formula & case & functional & remark & initial-state contribution to the O 1s binding energy shift from the average over O atoms in the defect-free film [eV] & initial-state ΔBE(O 1s) vs. the same atom without the defect [eV] \\
\hline
amorphous indium zinc oxide with an atomic In:Zn ratio of 1:3 & O atom (bonded to 2 In and 2 Zn; 3.88 Å from the defect) at an O vacancy (charge +2; the missing O was bonded to 1 In and 3 Zn; nearest metals Zn at 2.1 Å, Zn at 2.1 Å, In at 2.5 Å, Zn at 2.8 Å and In at 3.3 Å) & DFT-r2SCAN & not checked against measurements; a learned potential made the glass; without the cell's charged background, about 0.2 eV higher per unit of positive charge; with the core hole its sign may differ & 0.00 & -0.10 \\
amorphous gallium zinc oxide with an atomic Ga:Zn ratio of 1:5 & O atom (bonded to 4 Zn; 3.13 Å from the defect) at an O vacancy holding two H (charge 0; as two H on metals; the missing O was bonded to 1 Ga and 3 Zn; nearest metals Ga at 1.6 Å, Zn at 2.1 Å, Zn at 2.2 Å, Zn at 3.0 Å and Zn at 3.5 Å) & DFT-r2SCAN & not checked against measurements; a learned potential made the glass; includes a lasting rearrangement of the glass; with the core hole its sign may differ & 0.42 & 0.06 \\
amorphous In-Ga-Zn oxide (In:Ga:Zn = 1:1:4) & O atom (bonded to 1 In and 2 Ga; 3.86 Å from the defect) at interstitial H (charge +1; as a hydroxyl; nearest metals Zn at 2.3 Å, Ga at 2.4 Å, Zn at 2.5 Å, Ga at 2.6 Å and Zn at 3.1 Å) & DFT-r2SCAN & not checked against measurements; a learned potential made the glass; includes a lasting rearrangement of the glass; without the cell's charged background, about 0.2 eV higher per unit of positive charge; with the core hole its sign may differ & -0.09 & -0.08 \\
amorphous In-Ga-Zn oxide (In:Ga:Zn = 3:2:1) & O atom (neighbours Ga at 1.86 Å (which has 4 O), Zn at 1.92 Å (4 O), In at 2.15 Å (5 O); 2.91 Å from the defect) at an O vacancy (charge 0; the missing O was bonded to 3 In; nearest metals In at 1.7 Å, In at 2.0 Å, In at 2.3 Å, Ga at 3.0 Å and Ga at 3.5 Å) & DFT-r2SCAN & not checked against measurements; a learned potential made the glass; with the core hole its sign may differ & 0.09 & 0.28 \\